Computed values

1. tetragonal Bi2SrLi2 (space group P4/nmm, no. 129): r2SCAN computed VBM–CBM gap 0.00 eV
2. MoSi2-type CuHf2(105): r2SCAN surface energy γ 2.08 J m-2
3. monoclinic Dy2C3N6 (space group C2/m, no. 12): HSE06 (remark: 4f levels left out) computed direct band gap 3.80 eV, computed band gap in the presence of spin-orbit coupling 3.57 eV
4. LiYMgWO6 (space group P21): r2SCAN D_calc 5.96 g/cm³, energy relative to competing phases -3 meV atom⁻¹, cohesion energy 6.18 eV per atom
5. orthorhombic Ti2CaBaO6 (space group Amm2, no. 38): HSE06 N_v*K* for holes (HSE06) 3.2, smallest eigenvalue of the HSE06 hole effective mass tensor 0.92 m₀, HSE06 minimum direct VB1–VB2 splitting near the VBM 0.63 eV, assured N_v*K* for holes (HSE06) 2.2, assured DOS mass m_d* for holes from HSE06 2.12 m₀
6. tetragonal MoHf4N4(310) (space group I4/m, no. 87): r2SCAN WF 2.73 eV
7. orthorhombic Li8As2Te (space group Immm, no. 71): HSE06 computed VBM–CBM gap 1.80 eV
8. hexagonal Ga5Ta6(11-22) (space group P6_3/mmc, no. 194): r2SCAN surface energy γ 2.26 J m-2
9. chalcopyrite SnMgP2: a thermal average over PBEsol's bands (fitted to HSE06's, with spin-orbit coupling) hole transport effective mass m*_σ from HSE06 bands 0.663 m₀
10. tetragonal ZnHgCa2S4 (space group I-4, no. 82): r2SCAN formation energy -1.34 eV per atom
11. triclinic TiZrCa2Ge2O10 (space group P-1, no. 2): r2SCAN formation energy -2.92 eV per atom
12. Y3CuGeSe7 (space group P63): r²SCAN+rVV10 K_0 61 GPa